Simulation summary

* H/Ru(0001) (single adatom): transition-state theory on r²SCAN+rVV10 (remark: this method missed its lab check on barriers; the program warned about an electronic state) rate per path of hopping in the easiest direction (25 °C) 6.1e+10 s⁻¹, rate per path of hopping in the easiest direction (100 °C) 1.9e+11 s⁻¹, rate per path of hopping in the easiest direction (250 °C) 6.7e+11 s⁻¹
* lone Cu adatom on a double pseudomorphic Ni layer supported on Cu(111): transition-state theory on RPBE with PBEsol's prefactor (remark: not checked against measurements; the added element's arrangement is assumed; only a scale, as the barrier is under 3 kT) rate per path of hopping in the easiest direction (25 °C) 1.6e+11 s⁻¹, rate per path of hopping in the easiest direction (100 °C) 2.7e+11 s⁻¹, rate per path of hopping in the easiest direction (250 °C) 4.8e+11 s⁻¹, rate per path of hopping in the easiest direction (400 °C) 6.7e+11 s⁻¹
* single W adatom atop a coherently strained Nb monolayer on W(110): transition-state theory on RPBE with r²SCAN+rVV10's prefactor (remark: not checked against measurements; functionals disagree on its spin; the added element's arrangement is assumed) rate per path of hopping in the easiest direction (25 °C) 71000 s⁻¹, rate per path of hopping in the easiest direction (100 °C) 2.1e+06 s⁻¹, rate per path of hopping in the easiest direction (250 °C) 9.9e+07 s⁻¹, rate per path of hopping in the easiest direction (400 °C) 8.4e+08 s⁻¹
* lone Ir adatom on an Ni-doped Ir(111) surface (1/4 of top-layer sites substituted): transition-state theory on r²SCAN+rVV10 with PBEsol's prefactor (remark: not checked against measurements; the slab's magnetism may be an artefact; the added element's arrangement is assumed) rate per path of hopping in the easiest direction (25 °C) 86 s⁻¹, rate per path of hopping in the easiest direction (100 °C) 11000 s⁻¹, rate per path of hopping in the easiest direction (250 °C) 2.9e+06 s⁻¹, rate per path of hopping in the easiest direction (400 °C) 6.3e+07 s⁻¹
* single molybdenum adatom on Co(0001) whose surface layer is a quarter Mn: transition-state theory on r²SCAN+rVV10 with RPBE's prefactor (remark: not checked against measurements; the added element's arrangement is assumed) rate per path of hopping in the easiest direction (25 °C) 85 s⁻¹, rate per path of hopping in the easiest direction (100 °C) 12000 s⁻¹, rate per path of hopping in the easiest direction (250 °C) 3.5e+06 s⁻¹, rate per path of hopping in the easiest direction (400 °C) 8.1e+07 s⁻¹
* single molybdenum adatom on Ta(110) whose surface layer is a quarter Ru: transition-state theory on PBEsol with r²SCAN+rVV10's prefactor (remark: not checked against measurements; the added element's arrangement is assumed) rate per path of hopping in the easiest direction (25 °C) 1.3e-11 s⁻¹, rate per path of hopping in the easiest direction (100 °C) 7.3e-07 s⁻¹, rate per path of hopping in the easiest direction (250 °C) 0.19 s⁻¹, rate per path of hopping in the easiest direction (400 °C) 190 s⁻¹
* single copper adatom on Mo(110) whose surface layer is a quarter In: transition-state theory on RPBE with r²SCAN+rVV10's prefactor (remark: not checked against measurements; the added element's arrangement is assumed) rate per path of hopping in the easiest direction (25 °C) 160 s⁻¹, rate per path of hopping in the easiest direction (100 °C) 19000 s⁻¹, rate per path of hopping in the easiest direction (250 °C) 4.3e+06 s⁻¹, rate per path of hopping in the easiest direction (400 °C) 8.8e+07 s⁻¹